Simulation summary

* GaCoY (P31m, No. 157), substitutional Hg impurity at the Ga site, substituted fraction x = 1/9: PET-OMAD-S (machine-learned potential) substitution energy E_sub 0.67 eV
* Mg6Sn5Bi (C2/m), Zn substituting for Sn (site 3 of 3), 1 in 10: DFT (LDA) (remark: doubtful: it includes the strain energy of another functional's geometry) substitution energy E_sub 0.54 eV
* Pb3O4 (red lead) (Pbam, No. 55), substitutional Ru impurity at the Pb site (site 2 of 2), substituted fraction x = 1/12: DFT-HSE06 substitution energy E_sub 2.11 eV
* La4Ni3O8 (I4/mmm), Zn substituting for Ni (site 1 of 2), 1 in 6: DFT-PBEsol (remark: doubtful: the cells may be in different spin or electronic states, so their differences needn't come from the stated change) substitution energy E_sub -0.52 eV
* Ga7Cu2Y3 (C2/m, No. 12), substitutional Al impurity at the Ga site (7-fold site), substituted fraction x = 1/21: DFT-HSE06 (remark: doubtful: it includes the strain energy of another functional's geometry) substitution energy E_sub -0.03 eV
* Mg2Sn2P3As (C2), Au substituting for Mg, 1 in 12: r²SCAN+rVV10 substitution energy E_sub 2.26 eV
* Ti3Ta3V2C4 (P3m1), Mo substituting for Ta (site 2 of 3), 1 in 12: optPBE-vdW (remark: doubtful: it includes the strain energy of another functional's geometry) substitution energy E_sub 1.19 eV
* La6BiSb3Te2 (P-1), Ba substituting for La (next to 1 Bi, 3 Sb and 2 Te), 1 in 18: DFT-r2SCAN substitution energy E_sub 0.23 eV
* SrRhGeSi2 (I4mm), Cu substituting for Si, 1 in 10: DFT-r2SCAN substitution energy E_sub 0.96 eV
* CaNi4AsP2 (P4/mmm), Sb substituting for P, 1 in 8: DFT-PBEsol substitution energy E_sub 1.26 eV
* NiSi (nickel monosilicide) (Pmmn, No. 59), substitutional Pd impurity at the Ni site, substituted fraction x = 1/16: DFT-r2SCAN substitution energy E_sub 0.28 eV
* hexagonal Sb2Te (P-3m1, No. 164), substitutional I impurity at the Te site (6-fold site), substituted fraction x = 1/12: HSE06+D3(BJ) (remark: doubtful: it includes the strain energy of another functional's geometry) substitution energy E_sub 0.20 eV